First-principles data

AgCuB2S4 (R3) was studied in HSEsol, where its cell volume per atom equals 18 Å³ per atom.